First-principles data

With r2SCAN with HSE06 band edges, we obtain for a Sc3Si5 contact on 6H-SiC(000-1) (remark: this method failed its lab check) a Schottky barrier height for electrons of 0.50 eV and a Schottky barrier height for holes of 2.41 eV. Calculations on Ta3Re/a-Al2O3 with DFT-r2SCAN (remark: a learned potential made the glass; this method failed a lab check: effective work function on HfO₂) yield an effective work function of 3.927 eV. With a dielectric-dependent hybrid+SOC, we obtain for the interface of BiAl0.25Lu0.75O3 with PbHfO3, (001) orientation, at the in-plane lattice constant of BaSnO3 a valence band offset Ev(first layer) − Ev(second layer) of -0.224 eV, a calculated band gap of the first layer of 3.457 eV and a calculated band gap of the second layer of 3.327 eV. Calculations on a MoSi2 contact on AlGaSb2(110) with r2SCAN with HSE06 band edges (remark: this method failed a lab check: a barrier's change between two contacts on one III–V crystal; this method failed a lab check: a barrier's change between two nitrides or other such compounds on Si or Ge) yield a Schottky barrier height for electrons of 0.24 eV and a Schottky barrier height for holes of 0.61 eV. Calculations on tetragonal InGaAs2(100) [zincblende (110)] on top of cubic CdS(110) with r2SCAN+rVV10 with HSE06 band edges (remark: not checked against measurements) yield a valence band offset Ev(film) − Ev(substrate) of 1.44 eV and a conduction band offset Ec(film) − Ec(substrate) of -0.11 eV. With r2SCAN+rVV10 with HSE06 band edges, we obtain for a hexagonal TaB2(10-11)/cubic In2O3(110) stack (remark: this method failed a lab check: a barrier's change between two metals on one substrate) a Schottky barrier height for electrons of -0.51 eV and a Schottky barrier height for holes of 3.11 eV. With r2SCAN+rVV10, we obtain for hexagonal Sc5Ge3(10-11)/monoclinic In6S7(001) (remark: this method failed a lab check: work of separation) a work of separation per unit area of 2.59 J/m^2. Calculations on a-Ta0.8La0.2O1.97N0.22 on top of 1L WSe2 with dielectric-dependent PBE0 (remark: a learned potential made the glass; this method failed its lab check) yield a calculated band-gap energy of the gate insulator of 4.893 eV. With r2SCAN+rVV10, we obtain for monoclinic CoGe(100)/trigonal HfSe2(0001) (remark: this method failed a lab check: work of separation) a work of separation per unit area of 0.54 J/m^2. Calculations on 1L-In2Se3-tet/1L-PbI2 with r2SCAN+rVV10 yield an Eb of 9.62 meV/Å^2, an interface spacing of 3.652 Å and an interface dipole potential step of 0.037 eV. With r2SCAN+rVV10, we obtain for trigonal GeO2(10-10)/cubic Ir(111) (remark: this method missed its lab check) an optical dielectric constant of the film along the surface normal of 2.99. With r2SCAN+rVV10 with dielectric-dependent hybrid r2SCAN band edges, we obtain for tetragonal AgGaSe2(101) on top of tetragonal AgInS2(101) (remark: not checked against measurements) a valence band offset Ev(film) − Ev(substrate) of 0.38 eV and a conduction band offset Ec(film) − Ec(substrate) of 0.22 eV.